Computed values

HSE06 predicts that AlAs<sub>3</sub>Ga<sub>6</sub>P<sub>4</sub> (space group Imm2) has a calculated widest gap near the Fermi level of 2.040 eV and a calculated gap between filled and empty levels of 2.040 eV.

HSE06 predicts that a neutral scandium-site vacancy (site 2 of 4) in Y<sub>2</sub>Sc<sub>4</sub>InN<sub>7</sub> (yttrium scandium indium nitride) (space group Imm2) (supercell of 28 atoms) (remark: doubtful: the moment doesn't fit the electron count, so bands are partly filled on this k-mesh) has a calculated widest gap near the Fermi level of 0.759 eV, a calculated gap between filled and empty levels of 0.000 eV, a net spin moment of the cell of 1.25 μB and a largest spin moment on one atom of 0.370 μB.